Crystal, Space group, Method, Colour CIELAB (L*), Colour CIELAB (a*), Colour CIELAB (b*), Colour CIELAB (C*)
Ba4Zn3Ge5, P-6m2, r²SCAN, 69, 5, -1, 5
Y6GeTe2Se3, C2/m, r2SCAN+rVV10, 57, -3, -3, 4
IrAu2Sn6, Immm, r²SCAN, 85, -1, 10, 10
La4SiBiSe2, P2/m, r2SCAN+rVV10, 62, -1, -4, 4
MoPt6In, P4/mmm, r²SCAN, 84, -2, 0.00, 2
LaRuGa4, Cmcm, r²SCAN, 81, -1, 1, 2
ZrPd6Ag, P4/mmm, r²SCAN, 84, -7, 2, 7
CrFeRuGe, F-43m, r²SCAN, 80, 1, 1, 1
Ca2FeRuB2, P-4m2, r2SCAN+rVV10, 69, 8, 9, 12
Y3Ni4, Cmcm, r²SCAN, 80, 0.00, 2, 2
Y4MgRuCu2, R-3m, r²SCAN, 75, 1, 1, 2
Pu2H3Cl, P-3m1, r²SCAN, 62, -2, 14, 14
MgAuAl2, Cmcm, r²SCAN, 82, 0.00, -2, 2
La4Ni13C4, Cmmm, r²SCAN, 76, 1, 0.00, 1
Sc2TiPt3, Immm, r²SCAN, 78, -5, 7, 8
CrFeB, Ima2, r²SCAN, 80, 0.00, 4, 4
HfNb2Ge, Cmcm, r²SCAN, 79, 1, 5, 5
β-strontium disilicide, -, r²SCAN, 72, 9, 10, 13
SmNiIn, P-62m, r²SCAN, 80, -2, 3, 3
La3MgGa2, P-3m1, r²SCAN, 83, -2, 1, 2
Sc3Mg2Cu2, Cmmm, r²SCAN, 80, 0.00, 4, 4
Hf2Rh3In, P-3m1, r²SCAN, 67, 1, -5, 5
Y3Cu4Ge2Si2, Immm, r²SCAN, 74, 2, -1, 3
La2Y3Ag3, Immm, r²SCAN, 82, 2, 9, 9